Calculated properties

formula, symmetry, case, theory, mean nearest-neighbor separation [Å], mean bond length between the Mg site and its 4 nearest neighbours [Å]
rhombohedral MgO, R3m, using the ZnO cell parameters, DFT-r2SCAN, 1.968, 1.972